{"formula": "hydrogen impurity at the CSL Σ5 (210)[001] symmetric tilt boundary in fcc aluminum", "case": "substituting for Al 0.3 Å from the boundary plane, one solute atom per 0.89 nm²", "xc": "DFT (r2SCAN)", "remark": "this method missed its lab check; the solute relaxes over 1 Å off that site", "E_seg vs. interstitial solute in bulk Al (E_seg < 0: segregation favored) [eV]": -0.11}